Calculated properties

compound & space group & case & theory & remark & surface energy γ [J/m^2] \\
\hline
Hf$_{3}$O$_{13}$Pb$_{4}$Te(11$\bar{2}$0) surface & No. 160 & - & DFT-r2SCAN & - & 1.2 \\
Cl$_{6}$Li$_{2}$U(10$\bar{1}$0) surface & No. 162 & - & DFT-r2SCAN & - & 0.1 \\
Rh4GeAs3 & Pm & (10-1) surface & DFT-r2SCAN & - & 1.2 \\
Ca2Pt2In & C2/c & (111) surface & DFT-r2SCAN & - & 1.0 \\
Cr$_{2}$MgTe$_{4}$(100) surface & No. 227 & - & DFT-r2SCAN & may be polar & 0.5 \\
C$_{2}$Hf$_{2}$Zr(01$\bar{1}$5) surface & No. 166 & - & DFT-r2SCAN & - & 2.0 \\
Ag$_{2}$BeGeSe$_{4}$(102) surface & No. 82 & - & DFT-r2SCAN & - & 0.4 \\
GaInO$_{2}$(121) surface & No. 46 & - & DFT-r2SCAN & - & 0.6 \\
BaLaMgO$_{6}$Ru(211) surface & No. 216 & - & DFT-r2SCAN & perhaps lowered by a distortion & 1.4 \\
CaAg2 & Imma & (112) surface & DFT-r2SCAN & - & 0.8 \\
BeBr$_{3}$Cs(0001) surface & No. 160 & - & r2SCAN+rVV10 & - & 0.1 \\
manganese uranate(001) surface & No. 74 & - & r2SCAN+U & - & 0.5 \\
C$_{6}$F$_{6}$N$_{4}$O$_{2}$(11$\bar{1}$) surface & No. 14 & - & r2SCAN+rVV10 & - & 0.1 \\
magnesium tantalate(211) surface & No. 60 & - & DFT-r2SCAN & - & 1.2 \\
NdAg8Zn4 & I4/mmm & (321) surface & DFT-r2SCAN & - & 1.1 \\
AgHgSbSe$_{2}$(100) surface & No. 11 & - & r2SCAN+rVV10 & perhaps lowered by a distortion & 0.3 \\
Cu$_{6}$Li(11$\bar{2}$0) surface & No. 148 & - & DFT-r2SCAN & - & 1.5 \\
beta-thorium disilicide(10$\bar{1}$0) surface & - & - & DFT-r2SCAN & - & 1.0 \\
LiO$_{5}$SiTa(001) surface & No. 14 & - & DFT-r2SCAN & - & 1.2 \\
GaNd$_{3}$O$_{6}$(131) surface & No. 36 & - & DFT-r2SCAN & - & 1.3 \\
CoHoSi$_{2}$(111) surface & No. 63 & without spin polarization & DFT-r2SCAN & - & 1.7 \\
BiSb2Te3 & P-3m1 & (0001) surface & r2SCAN+rVV10 & - & 0.2 \\
V3C & P6322 & (21-31) surface & DFT-r2SCAN & - & 3.0 \\
Cd$_{2}$CuGaS$_{4}$(110) surface & No. 121 & - & DFT-r2SCAN & - & 0.5 \\
Au$_{5}$Sr$_{2}$Zn$_{5}$(101) surface & No. 65 & - & DFT-r2SCAN & - & 0.8 \\
Ti$_{3}$W$_{13}$(001) surface & No. 38 & - & DFT-r2SCAN & - & 3.2 \\
Cu$_{4}$Te$_{4}$Ti(101) surface & No. 121 & - & DFT-r2SCAN & - & 0.5 \\
Hf$_{2}$HgPd$_{3}$(111) surface & No. 99 & - & DFT-r2SCAN & - & 1.7 \\
tetragonal dimanganese boride(332) surface & - & - & DFT-r2SCAN & - & 2.6 \\
BiInS$_{2}$(10$\bar{1}$7) surface & No. 166 & - & r2SCAN+rVV10 & - & 0.3 \\
CdGaLiS$_{3}$(010) surface & No. 8 & - & DFT-r2SCAN & - & 0.4 \\
Co2Si3 & P63/mmc & (10-11) surface, no spin & DFT-r2SCAN & - & 1.9 \\